Calculated properties

According to HISS, the (110) face of Ni₇Pt₃ (Pmm2) (film thickness 4.2 Å) (remark: doubtful: the cells may be in different spin or electronic states, so their differences needn't come from the stated change) has a magnetization M of 0.81 Bohr magnetons per atom.
According to GGA-PBEsol, the (001) face of FeY₂C₂ (C2/m) (film thickness 16.9 Å) has a density of states within about 0.2 eV of the Fermi energy of 0.670 states/eV per atom, a spin polarization ratio near the Fermi energy of 11.37 % and a largest on-site spin moment of 0.618 μB.
According to mBEEF, a neutral silver-site vacancy (site 2 of 2) in BiAg₂LiCl₆ (R3) (supercell of 30 atoms) has a theoretical largest eigenvalue gap in the neighborhood of the Fermi level of 3.189 eV and a theoretical highest occupied to lowest unoccupied eigenvalue gap of 0.000 eV.
According to vdW-DF3-opt2, neutral scandium on the platinum site in AgPdPt₂Sc₄ (R3̄m) (32-atom simulation cell, with respect to the elemental phases) (remark: doubtful: it includes the strain energy of another functional's geometry) has a defect formation enthalpy ΔHf of 3.19 eV.
According to GGA-PBEsol, CoAl₄NiPt₄ (Amm2) has a polycrystalline Poisson's ratio ν (Hill average) of 0.320, a speed of sound (longitudinal, polycrystalline) of 5.073 km s⁻¹, a transverse sound velocity vt of the polycrystalline aggregate of 2.613 km s⁻¹ and a ΘD (elastic) of 366.4 K.
At the r²SCAN level, neutral chromium on the rhodium site (next to 4 Cr and 8 Rh) in Rh₃Cr₂ (I4/mmm) (supercell of 25 atoms) (remark: doubtful: the cells may be in different spin or electronic states, so their differences needn't come from the stated change) shows a density of states within about 0.4 eV of the Fermi energy of 1.007 states/eV per atom.
At the PET-MAD-S 1.6 (machine-learned potential) level, Cu₂HfSi₂ (I4/mmm) shows a C44 of 55.98 GPa, a polycrystalline Poisson's ratio ν (Hill average) of 0.317, a speed of sound (longitudinal, polycrystalline) of 5.252 km s⁻¹, a transverse sound velocity vt of the polycrystalline aggregate of 2.719 km s⁻¹ and a ΘD (elastic) of 375.9 K.
According to r²SCAN, a neutral interstitial helium atom in vanadium pentoxide (V₂O₅) (Cc) (supercell of 28 atoms) (remark: doubtful: the cells may differ in a second way, such as a distortion that only some of them made, so their differences needn't come from the stated change) has a maximum host-atom displacement Δr_max of 0.422 Å.